Computed values

Q: What does HISS give for substitutional Al on the Ga site plus added F near the a-SiO₂/a-InGaZnO₄ heterointerface (interface model 2) (6.4 Å into the a-InGaZnO₄ from interface 1) (remark: one site in one model; a metastable level in HSE06; the passivant doesn't stay bonded at the defect; the same calculation in HSE06 missed its lab check)?
A: The transition level above valence band of amorphous InGaZnO4 (0/-1) is 1.27 eV.

Q: What does r2SCAN give for Ga-site Fe with added H close to the a-Al₂O₃/a-InGaZnO₄ interface (2.3 Å into the a-InGaZnO₄ from interface 1) (remark: one site in one model; the glass itself may hold the carrier; the same calculation in HSE06 missed its lab check)?
A: The transition level above valence band of amorphous InGaZnO4 (+2/+1) is 0.66 eV.